Simulation summary

Compound, Symmetry, Theory, Remark, Energy of mixing from BaCu3O4 and BaCd3O4 in the Cmmm structure [meV/atom]
Ba1 Cd1 Cu2 O4, Cmmm, PBEsol, doubtful: the cell and its end members may not have kept one structure, 57.75
Ba1 Cd2 Cu1 O4, Amm2, PBEsol, doubtful: the cell and its end members may not have kept one structure, 61.75